1. rhombohedral B6 C2 F12 (space group R$\bar{3}$): rev-vdW-DF2 atomic volume 13 Å3/atom
2. orthorhombic Sb1 Ta1 (space group Pnma): DFT-r2SCAN atomic volume 21 Å3/atom
3. Re(NH3)2O(OH)2·2H2O (space group P-1): r²SCAN+rVV10 atomic volume 8 Å3/atom
4. monoclinic Ga1 Sc1 Zn2 (space group Cm): DFT-r2SCAN atomic volume 17 Å3/atom
5. Na4Li7Cu3SiTe9 (space group C2221): DFT-r2SCAN atomic volume 24 Å3/atom
6. Fe2MoO6 (space group P21/c): r²SCAN+U atomic volume 13 Å3/atom
7. tetragonal Se5 Y2 Zn2 (space group P4$_{2}$/nmc): r²SCAN+rVV10 atomic volume 24 Å3/atom
8. monoclinic In1 N3 Nd1 V1 (space group P2$_{1}$/c): DFT-r2SCAN atomic volume 16 Å3/atom
9. cubic Ga1 Mn3 V4 (space group Im$\bar{3}$m): DFT-r2SCAN atomic volume 14 Å3/atom
10. orthorhombic As1 Ga1 O1 Zn1 (space group Pca2$_{1}$), no spin: r²SCAN+rVV10 atomic volume 18 Å3/atom
11. hexagonal Al1 Fe1 In2 O6 (space group P$\bar{6}$m2): DFT-HSE06 atomic volume 11 Å3/atom
12. Nb13V2O15 (space group P4/mmm): DFT-r2SCAN atomic volume 12 Å3/atom
13. orthorhombic Al1 Be1 O5 P1 (space group Pnma): DFT-r2SCAN atomic volume 9 Å3/atom
14. tetragonal Ag1 Ru1 V2 (space group P4/nmm): DFT-r2SCAN atomic volume 14 Å3/atom
15. tetragonal Pt1 Sb4 Zr2 (space group I4/mmm): r²SCAN+rVV10 atomic volume 22 Å3/atom
16. monoclinic B2 O9 S2 (space group C2): r²SCAN+rVV10 atomic volume 10 Å3/atom
17. monoclinic F7 Ga1 Pd1 (space group C2): r²SCAN+rVV10 atomic volume 12 Å3/atom
18. monoclinic B2 Ru3 Ti1 (space group P2$_{1}$/m): DFT-r2SCAN atomic volume 11 Å3/atom
19. orthorhombic As1 Cs1 Mn4 S3 (space group Cmcm): DFT-HSE06 atomic volume 30 Å3/atom
20. orthorhombic Cr1 Fe2 P3 (space group Pnma): DFT-r2SCAN atomic volume 12 Å3/atom
21. triclinic As3 S6 Sc1 (space group P1): r²SCAN+rVV10 atomic volume 25 Å3/atom
22. cubic K2 Nb1 O6 Ru1 (space group Fm$\bar{3}$m): DFT-HSE06 atomic volume 12 Å3/atom
23. triclinic Ge1 N2 S1 Si1 (space group P$\bar{1}$): r²SCAN+rVV10 atomic volume 15 Å3/atom
24. tetragonal Co4 Ga1 Pt4 (space group I4/mmm): DFT-r2SCAN atomic volume 13 Å3/atom
25. Fe4Al2GeSi (space group P4/mmm): DFT-r2SCAN atomic volume 11 Å3/atom
26. orthorhombic Br1 H1 V1 (space group Pmmn): r²SCAN+rVV10 atomic volume 17 Å3/atom
27. orthorhombic Mg3 P1 Sb1 (space group Pnma): r²SCAN+rVV10 atomic volume 23 Å3/atom
28. monoclinic Ge2 Li36 Ni9 O31 (space group C2): r²SCAN+U atomic volume 9 Å3/atom
29. Al9P (space group Pmm2): DFT-r2SCAN atomic volume 17 Å3/atom
30. FeGeF7 (space group P2/m): r²SCAN+U+rVV10 atomic volume 12 Å3/atom
31. monoclinic Bi4 O5 S1 (space group C2/m): r²SCAN+rVV10 atomic volume 18 Å3/atom
32. hexagonal Cu3 Fe1 O9 Sc4 (space group P$\bar{6}$m2): r²SCAN+U atomic volume 12 Å3/atom